First-principles data

Formula & Case & Functional & Remark & Result \\
\hline
β-Si$_3$N$_4$(0001) surface with 6.0 OH/nm² and 6.0 NH/nm² & recoil ejection of H from the surface, kick along the outward normal to the H atom, which has 1 H-O bond to the surface and lies 0.07 Å below the highest atom, 1.50 nm² cell at 0 K & r²SCAN molecular dynamics & not checked against measurements & outward kinetic energy of escaped hydrogen (estimated, 7.51 eV recoil) 0.34 eV \\
surface obtained by adding 5.1 HF units per nm² to clean Si(100) with p(2×2) dimer buckling & recoil ejection of H from the surface, kick along the outward normal to the H atom, which has 1 H-Si bond to the surface and is outermost, 1.18 nm² cell at 0 K & r²SCAN molecular dynamics & not checked against measurements & outward kinetic energy of escaped hydrogen (estimated, 3.707 eV recoil) 0.09 eV; outward kinetic energy of escaped hydrogen (estimated, 5.213 eV recoil) 1.65 eV \\